Computed values

crystal; symmetry; functional; shear elastic modulus [GPa]; Young's modulus [GPa]
CsPt₅Ga₈; P4/mmm; r²SCAN; 14; 39
AlHf2TaO8; P2; r²SCAN; 81; 212
TiRh₃Ga₂; Cmmm; GGA-PBEsol; 81; 216
Pb3CuRu4O14; R-3m; r²SCAN; 94; 235
MgHfAs2; P-3m1; r²SCAN; 56; 137
Ba₂₄Co₇O₃₆(NO₄); P4̄m2; r2SCAN+U; 34; 88
Rh3Al2S; I4/mmm; r²SCAN; 40; 100
Ce₂Y₂FeCo₃Si₄; Cmm2; r²SCAN; 49; 121
Ag₂CrO₄; Fddd; r²SCAN; 12; 33
Ga₂Nb₅O₁₀; Amm2; r²SCAN; 43; 110
Li2MnFeO4; Imma; r2SCAN+U; 77; 193
Cr₂B₉P₁₃; P3m1; r²SCAN; 144; 329
ThCu; Cmcm; r²SCAN; 22; 60
Ti₃C; R3̄m; GGA-PBEsol; 76; 192
Pt₂Cu; P3̄m1; r2SCAN+D4; 79; 213
RhSnBr₅; P2₁; r²SCAN; 4; 10
PdCu₃; P4/nmm; r²SCAN; 51; 138
NaHf₂Al₇Si; P4/nmm; r²SCAN; 64; 152
WMo₂Te₆; Cmcm; r2SCAN+rVV10; 31; 73
LaCo₉Ge₄; I4/mcm; r²SCAN; 52; 141
Ba₂Sr₂NiFeMo₂O₁₂; R3̄m; r²SCAN; 81; 207
HfMoCo₂Si₂; P2₁/m; r2SCAN+rVV10; 130; 327
La₃₂RuBi₁₅Sb₁₅Te; Pm3̄m; r2SCAN+rVV10; 32; 81
Rb₂CaCdF₆; P4/mcc; r²SCAN; 22; 58